- Ru2Al3 (space group I4/mmm), He bound to the Ru vacancy, He coordinated by 9 Al and 5 Ru: DFT-r2SCAN shortest He-Al distance 2.60 Å, shortest He-Ru distance 2.73 Å, distance of He from the nearest ideal Ru site (a vacated one) 0.32 Å